Within r²SCAN, Rb2C2O5 [P2_1, monoclinic] is found to have a cell volume per atom of 15.8 A^3/atom.